{"compound": "Ti₃Mo₂", "space_group": "R3̄m", "method": "HSE06", "mean density of states in a window of roughly ±0.2 eV centred on EF [states/eV per atom]": 0.785}
{"compound": "Nb₇Au", "space_group": "P4/mmm", "system": "neutral antisite Au on the Nb sublattice (Au_Nb) (site 2 of 3), 32-atom supercell, Au-rich conditions", "method": "PET-OMat-S (machine-learned potential)", "ΔEf [eV]": 0.10}
{"compound": "RuCo₂Ni₂Al₅", "space_group": "Amm2", "method": "HSE06", "magnetization M [Bohr magnetons per atom]": 0.19}
{"compound": "Ta₂Sn₂S₇Se", "space_group": "P3m1", "system": "P on the S site (P_S) (site 1 of 7), on 1 of 28 sublattice sites", "method": "rVV10", "substitutional energy [eV]": 1.83}
{"compound": "HfAg", "space_group": "P4/nmm", "method": "PBEsol", "enthalpy of formation [eV per atom]": -0.15}
{"compound": "Mn₂Ga₂Se₅", "system": "Si on the Ga site (Si_Ga) in a sheet, dopant: Si, 25%", "method": "HSE06", "remark": "not the ground state", "mean density of states in a window of roughly ±0.4 eV centred on EF [states/eV per atom]": 0.097, "spin polarisation in the vicinity of the Fermi level [%]": -20.53, "net μ_spin per cell [μB]": 19.77, "largest local magnetic moment (spin contribution) [μB]": 4.622}
{"compound": "Hf2SnS4Se2", "space_group": "Cm", "system": "sheet, 2 layers", "method": "WC", "remark": "doubtful", "E_vac − E_VBM [eV]": 6.06}
{"compound": "Zr₂RuRh", "space_group": "Amm2", "method": "rVV10", "remark": "doubtful: it includes the strain energy of another functional's geometry", "enthalpy of formation [eV per atom]": -0.67}
{"compound": "ordered TlCl₀.₆Br₀.₄", "space_group": "C2/m", "system": "O on the Cl site (O_Cl) (6-fold site), dopant: O, 16.7%", "method": "HSE06", "theoretical largest gap near EF [eV]": 1.659, "theoretical E_LUMO − E_HOMO [eV]": 1.298, "net μ_spin per cell [μB]": 1, "largest local magnetic moment (spin contribution) [μB]": 0.548}
{"compound": "AuCoS₂", "space_group": "P6₃/mmc", "system": "(112̄0) surface, d_slab = 8.3 Å", "method": "HSE06", "theoretical smallest direct gap [eV]": 1.288}
{"compound": "NbOBr₂", "space_group": "P1̄", "system": "2D form, layer number N = 1", "method": "TM", "conduction band minimum below the vacuum level [eV]": 4.80}
{"compound": "In₂Al₂NP₃", "space_group": "P3m1", "system": "(112̄0) surface, d_slab = 3.8 Å", "method": "r2SCAN", "mean nearest-neighbour distance [Å]": 2.202, "geometric slab thickness excluding atomic radii [Å]": 2.884, "separation of the closest pair of atoms [Å]": 2.042}